DFT results

crystal & space group & theory & remark & energy of mixing from MgHg2ZnTe4 and MgHg2MnTe4 in the P-4m2 structure [meV/atom] \\
\hline
Mg2Hg4MnZnTe8 & I-42m & HISS & doubtful: it includes the strain energy of another functional's geometry & -0.877 \\